{"compound": "bare GaAs(110) with an in-plane strain of −3.0%", "system": "neutral Zn atom on Ga's site, slab model with a 1.27 nm² lateral cell", "method": "r²SCAN+rVV10", "Bader charge of the Zn atom in the top atomic layer [e]": 0.52, "Zn Bader charge, second atomic layer [e]": 0.53, "Bader atomic charge of Zn in layer 3 [e]": 0.56, "QTAIM charge of the Zn atom in the fourth atomic layer [e]": 0.57, "Bader atomic charge of Zn in layer 6 [e]": 0.57}
{"compound": "ZrSiO4", "space_group": "I41/amd", "system": "Zn on Si's site", "method": "r²SCAN", "remark": "this charge state isn't settled", "zinc Bader net charge at a total defect charge of 0 [e]": 1.52}